First-principles data

HSE run on Li2AlBSe4 (space group I-4) finished: theoretical minimum direct band gap = 3.508 eV
GGA-PBEsol run on tetragonal strontium copper indium silicide Sr2Cu2InSi (space group P4mm, no. 99) finished: bulk modulus K = 47 GPa
r2SCAN+rVV10+SOC run on monoclinic Au4Ag intermetallic (space group C2/m, no. 12) finished: near-Fermi-level density of states (DOS, window half-width ≈ 0.4 eV) = 0.256 states/eV per atom
GGA-PBEsol run on monoclinic W2VCN2 (space group C2, no. 5), at 5 GPa finished: average volume per atom = 9.5 Å3/atom
rev-vdW-DF2 run on hexagonal ordered Sc2In0.5Al0.5 (space group P-6m2, no. 187) finished: theoretical energy band gap = 0.00 eV
HISS run on Ga4Al3NP6 (space group R3m) finished: theoretical minimum direct band gap = 1.678 eV
r²SCAN run on Li3H2F (space group Immm) finished: volumetric mass density = 1.436 g cm⁻³, mean distance to the closest neighbouring atom = 1.998 Å, cell parameter a = 2.830 Å, b lattice parameter = 4.012 Å, c = 8.523 Å, mean bond length between the Li site and its 6 nearest neighbours = 2.005 Å
r²SCAN run on rhombohedral potassium rubidium beryllium phosphide K3RbBeP2 (space group R3m, no. 160) finished: average volume per atom = 33.2 Å3/atom
r2SCAN+D4 run on orthorhombic ordered Ga0.4Al0.6P0.8As0.2 (space group Imm2, no. 44) finished: wavenumber of the lowest-lying optical phonon at the Brillouin zone centre (negative if imaginary) = 81.08 1/cm, mean electronic dielectric constant ε∞ = 8.258, mean long-wavelength refractive index = 2.874
DFT-LDA run on rhombohedral RuCuAl4 intermetallic (space group R-3m, no. 166) finished: near-Fermi-level density of states (DOS, window half-width ≈ 0.2 eV) = 0.378 states/eV per atom
PET-MAD-S 1.6 (machine-learned potential) run on tetragonal ordered In0.5Al0.25Ga0.25Te (space group I-42m, no. 121) finished: average volume per atom = 31.2 Å3/atom
HSE run on monoclinic ScYGe2O7 (space group C2, no. 5), -0.8% biaxial strain in the (001) plane (remark: without LO-TO splitting) finished: top zone-centre optical mode = 946 1/cm